Simulation summary

[HSE06+MBD-FI (on r2SCAN+rVV10's structures)] 2H-WSe2 in P63/mmc, scheme: MBD-FI, parts: layers: interlayer binding energy (HSE06+MBD-FI) = 21.4 meV Å⁻²
[HSE06+MBD-FI (on r2SCAN+D4's structures)] BiH2O4Sc in Cm, scheme: MBD-FI, parts: layers: interlayer binding energy (HSE06+MBD-FI) = 55.9 meV Å⁻²
[HSE06+MBD-FI (on r2SCAN+D4's structures)] GaGe2Si15Te2 in Cmc21, scheme: MBD-FI, parts: layers: interlayer binding energy (HSE06+MBD-FI) = 14.1 meV Å⁻²